DFT results

Task: estimate the r²SCAN+rVV10 result for a lone silver adatom on monolayer MoS2 (remark: this method missed its lab check on metal adatoms).
Answer: adsorption energy from the free atom (negative if bound) -0.865 eV

Task: estimate the r²SCAN+rVV10 result for an isolated Ru adatom on W(110) with 25% Co in the top layer (remark: this method missed its lab check on metal adatoms; the program warned about an electronic state; the added element's arrangement is assumed).
Answer: adsorption energy from the free atom (negative if bound) -6.668 eV

Task: estimate the r²SCAN+rVV10 result for a single Ir atom adsorbed on clean WC(0001) with W as the outermost layer (remark: this method missed its lab check on metal adatoms).
Answer: adsorption energy from the free atom (negative if bound) -7.338 eV

Task: estimate the r²SCAN+rVV10 result for a single Cu adatom on Ti(0001) under 3% of biaxial tension (remark: this method missed its lab check on metal adatoms).
Answer: adsorption energy from the free atom (negative if bound) -3.588 eV